Computed values

formula	symmetry	method	interband imaginary permittivity ε″ at 0.5 eV	interband imaginary permittivity ε″ at 0.75 eV	interband imaginary permittivity ε″ at 1 eV	interband imaginary permittivity ε″ at 1.25 eV	interband imaginary permittivity ε″ at 1.5 eV	interband imaginary permittivity ε″ at 2 eV
SrZn3In9	C2/m	r2SCAN	153	108	97	69	46	24